[r2SCAN] added K atom in a-Nb2O5, charge +1 e, most stable site in each amorphous cell, cell-averaged (remark: this method missed its lab check; a learned potential made the glass): first-neighbour distance of the K atom = 2.62 angstrom
[PBEsol ΔSCF on HSE06 geometries] SiO2 on Si0.75Ge0.25(001) strained to Si, Si atom (bonded to 1 H at 1.55 Å, 1 O at 1.68 Å and 3 Si at 2.36 to 2.58 Å; bonded to the added H; 0.6 Å into the Si0.75Ge0.25 from the interface) at interstitial H (charge -1; 0.2 Å into the amorphous SiO2 from the interface) in a stack (remark: atoms' shifts narrowly missed their lab check; one small model of the interface; the alloy is an ordered stand-in; the frozen core made Si's shifts 12% too large in test molecules): Si 2p XPS chemical shift relative to the average binding energy inside defect-free Si0.75Ge0.25 = 0.20 eV, initial-state (IS) core-level shift ΔE_IS of Si 2p, with the mean binding energy inside the defect-free Si0.75Ge0.25 taken as zero = -0.15 eV, total Si 2p BE shift minus its initial-state part (ref. mean line inside defect-free Si0.75Ge0.25) = 0.35 eV
[ωB97X-D3(BJ)] complex of TaClI4 with AlCl2I formed when TaI5 and AlCl3 exchange ligands in the gas phase, spin singlet: d(Ta–I) for the bond broken by the reaction = 5.18 angstrom, Ta–I Mayer BO (bond cleaved in the reaction) = 0.00, d(Al–Cl) for the bond broken by the reaction = 2.22 angstrom, Al–Cl Mayer BO (bond cleaved in the reaction) = 0.75, Ta-Cl bond distance (bond that forms during the reaction) = 2.60 angstrom, tantalum-chlorine bond order from Mayer analysis for the bond that the reaction forms = 0.52
[B2GP-PLYP-D3(BJ)//ωB97X-D3(BJ)] gaseous TeF⁺, triplet, cation of: tellurium monofluoride (remark: the singlet is spin-contaminated, so the true gap is probably about twice this): singlet–triplet splitting ΔE_ST (singlet minus triplet, no ZPE) = 0.37 eV
[PBEsol] Co (P63/mmc, no. 194), randomly distributed P_Co substitutional defects, 6.2 per 100 host sites, ferromagnetic initial configuration: magnetic moment magnitude averaged over atoms = 1.36 μ_B, largest absolute magnetic moment on any atom = 1.60 μ_B
[HSE06-D3(BJ)//r²SCAN+rVV10] OH-covered Cu2O(100) (5.6 bridging OH per nm²), a model for native Cu oxide, reaction [C2H5O]* + MoCl5 → Cl* + [C2H5O]MoCl4 at a full inhibitor layer of ethanol (bound by EtOH + OH* → C2H5O* + H2O; 5.6 per nm²), simulation cell cross-section 1.43 nm² (remark: not checked against measurements; from a constrained structure, not a true saddle; its electronic state is in doubt; the adsorbed precursor is ionized, so this holds only at about one per cell): activation barrier from the adsorbed state = 0.60 eV
[PBE0-D3(BJ)//ωB97X-D3(BJ)] gas-phase electron-impact dissociative ionization RhI3 + e⁻ → I⁺ + RhI2 + 2e⁻ (remark: not checked against measurements; includes a large, rough spin-orbit shift; a ground state's spin is unsure): E_th (thermochemical, 0 K) = 11.91 eV
[HSE06] HfO2 (Pca21), interstitial W (remark: a lower state may be missing; spin-orbit coupling matters here, and is left out; less sure for a partly filled d or f shell; an unsure finite-size correction; the host's gap may be too narrow; this method missed its lab check): trap level E_t − E_v (5+/6+) = 1.53 eV, trap depth E_c − E_t (5+/6+) = 4.54 eV
[r²SCAN with HSE06 band edges] cubic CdS (F-43m, no. 216), Cr(Cd) (remark: this method missed its lab check): most positive thermodynamically stable charge state = 2 e, lowest stable charge state = 0.00 e
[one-shot HSE06 on r²SCAN+rVV10 orbitals and geometries] vacuum-separated ZrO2 (111) slab containing 5 cation planes and constructed from the non-centrosymmetric orthorhombic structure (space group Pca2_1), polarization along c, 1 F⁻ adsorbed on the positive surface and 1 H⁺ on the negative surface per 46 Å² cell (remark: not checked against measurements; sensitive to the arrangement of H; the k-mesh can miss a band edge): ionization energy I at the face with positive polarization charge = 8.16 eV, ionisation potential at the negatively polarised face = 7.03 eV, E_ea (positively polarised face) = 2.67 eV, EA of the negatively polarized surface = 1.54 eV, theoretical bandgap energy (counting any surface states) = 5.49 eV
[ωB97M-V/SMD//B3LYP-D4] Si–H cleavage of Si(OH)F2-H by F⁻ (in water), 3 additional explicit H₂O, etchant at 1 mol L⁻¹, associative reaction path (remark: this method missed its lab check): electronic energy of the pre-reaction complex with respect to the separated reactants = -49.9 kJ mol⁻¹, electronic energy of the adduct intermediate relative to the separated reactants = -84.8 kJ mol⁻¹, electronic energy of the second transition state relative to the separated reactants (Si-O forms, Si-H breaks and 3 H transfers) = 14.0 kJ/mol, electronic energy of the post-reactive complex measured from the reactants at infinite separation = -150.0 kJ mol⁻¹
[r2SCAN] D022 Al3Nb(112) with a flat, clean surface, smallest surface unit cell (remark: not checked against measurements): interband reflection probability of electrons = 0.09